DFT results

At the HISS level, O interstitial in low-density amorphous InGaZnO<sub>4</sub> (5.24 g/cm³) (at a site where it rests at charge 0 as a peroxide ion, with O bonded to Ga at 1.91 Å, Ga at 1.95 Å, and O bonded to In at 2.17 Å) (remark: a learned potential made the glass; not checked against measurements, and a related check on crystals missed; one site in one model) shows an E<sub>CBM</sub> - E(0/−2) of 1.32 eV and an E(0/−2) - E<sub>VBM</sub> of 2.15 eV.